rhombohedral Hg₂Cd₅S₇ (space group R3m) | PET-OMat-S (machine-learned potential) | formation energy: -0.5 eV per atom
tetragonal MnLaSi (space group P4/nmm) | LDA (remark: doubtful: it includes the strain energy of another functional's geometry) | formation energy: -0.4 eV per atom
orthorhombic LiGeNO (space group Pmmn) | WC (remark: doubtful: it includes the strain energy of another functional's geometry) | formation energy: -1.1 eV per atom
tetragonal ScAgSiSe₄ (space group I4̄) | r2SCAN | formation energy: -0.9 eV per atom
tetragonal ordered W₀.₅Mo₀.₅O₃ (space group P4/nmm) | TPSS (remark: doubtful: it includes the strain energy of another functional's geometry) | formation energy: -2.0 eV per atom
orthorhombic Al₂Hg₂FeMn₃ (space group Fmmm) | PBEsol | formation energy: 0.1 eV per atom
cubic AlRhRuTi (space group F4̄3m) | HSE06 | formation energy: -1.3 eV per atom
orthorhombic ordered Ge₂.₅Si₀.₅C₂ (space group Imm2) | r2SCAN+rVV10 (remark: doubtful: it includes the strain energy of another functional's geometry) | formation energy: 0.9 eV per atom
hexagonal Ga₅PdLa₃ (space group P6̄2m) | PBEsol | formation energy: -0.7 eV per atom
trigonal GeGa₄STe₆ (space group P3̄m1) | OFR2 (remark: doubtful: it includes the strain energy of another functional's geometry) | formation energy: -0.2 eV per atom
orthorhombic PtCo₂PdGe₂ (space group Amm2) | optB86b-vdW (remark: doubtful: it includes the strain energy of another functional's geometry) | formation energy: -0.1 eV per atom
trigonal Cu₂MgSrAs₂ (space group P3̄m1) | WC (remark: doubtful: it includes the strain energy of another functional's geometry) | formation energy: -0.6 eV per atom